1. CaInLaZn (F-43m), Ga at the In position, 1 in 8: r2SCAN unit-cell parameter a 7.619 Å, average nearest-neighbor distance at the 8-coordinate dopant site 3.220 Å, ΔV_atom/V_atom -1.082 %
2. CdMgO₄Zn₂ (Cmmm), F at the O position (next to 2 Cd, 2 Mg and 2 Zn), 1 in 16: r2SCAN unit-cell parameter a 6.257 Å, b 8.832 Å, unit-cell edge length c 3.088 Å, average nearest-neighbor distance at the 6-coordinate dopant site 2.304 Å, ΔV_atom/V_atom 2.001 %
3. A15 Nb₃Si: r2SCAN unit-cell parameter a 5.099 Å [experiment: a = 5.12 Å (A15, metastable, made by explosive compression)]
4. baddeleyite O₂Ti, Fe at the Ti position, 1 in 16: HSE06 unit-cell parameter a 4.814 Å, b 4.832 Å, unit-cell edge length c 5.070 Å, average nearest-neighbor distance at the 7-coordinate dopant site 2.044 Å, ΔV_atom/V_atom 0.875 %
5. scheelite-type O₄VY, Gd at the Y position, 1 in 4: PBEsol unit-cell parameter a 5.015 Å, unit-cell edge length c 11.17 Å, average nearest-neighbor distance at the 8-coordinate dopant site 2.375 Å, ΔV_atom/V_atom 0.772 %
6. CrN (I4/mmm): PBEsol unit-cell parameter a 2.892 Å, unit-cell edge length c 4.045 Å
7. In₂Rb₄S₅ (P-1), N at the S position (site 3 of 5), 10% N: HSE06 unit-cell parameter a 7.617 Å, b 9.460 Å, unit-cell edge length c 10.82 Å, average nearest-neighbor distance at the 2-coordinate dopant site 2.175 Å, ΔV_atom/V_atom -2.199 %
8. Ni₄O₈Sr (R-3m), Pt at the Ni position (site 1 of 2), 1 in 8: r2SCAN unit-cell parameter a 5.733 Å, unit-cell edge length c 17.78 Å, average nearest-neighbor distance at the 6-coordinate dopant site 1.985 Å, ΔV_atom/V_atom 2.049 %
9. As₄Bi₁₂S₂₃Sb (Cm): PBEsol unit-cell parameter a 19.30 Å, b 10.68 Å, unit-cell edge length c 13.64 Å
10. La₄PtS₂Se (P2/m), Br at the S position (site 1 of 2), 1 in 8: r2SCAN unit-cell parameter a 7.420 Å, b 4.183 Å, unit-cell edge length c 7.485 Å, average nearest-neighbor distance at the 6-coordinate dopant site 3.075 Å, ΔV_atom/V_atom 0.695 %
11. Al₂Ga₃InN₆ (Pmm2): r2SCAN unit-cell parameter a 3.199 Å, b 9.679 Å, unit-cell edge length c 4.518 Å
12. BiNbZr₂ (P4/mmm): r2SCAN unit-cell parameter a 3.703 Å, unit-cell edge length c 6.405 Å, density ρ 9.159 g/cc, mean nearest-neighbour (NN) spacing 3.054 Å, shortest nearest-neighbor distance 3.038 Å
13. Pt2PdNi4 (R3m): r2SCAN unit-cell parameter a 2.668 Å, unit-cell edge length c 44.28 Å
14. Al₅Co₂Rh₂Ru (Cm), Ge at the Al position (next to 6 Al, 3 Co, 4 Rh and 1 Ru), 1 in 15: r2SCAN unit-cell parameter a 12.40 Å, b 4.130 Å, unit-cell edge length c 5.072 Å, average nearest-neighbor distance at the 14-coordinate dopant site 2.705 Å, ΔV_atom/V_atom 0.159 %
15. NSc₂Y (R-3m): r2SCAN unit-cell parameter a 3.282 Å, unit-cell edge length c 25.43 Å, density ρ 4.051 g/cc, mean nearest-neighbour (NN) spacing 2.505 Å, shortest nearest-neighbor distance 2.245 Å
16. Ta3O7F (Cmmm), S substituting for O (site 3 of 3), 7.14% S: HSE06 unit-cell parameter a 6.528 Å, b 11.19 Å, unit-cell edge length c 3.780 Å, average nearest-neighbor distance at the 3-coordinate dopant site 2.435 Å, ΔV_atom/V_atom 4.375 %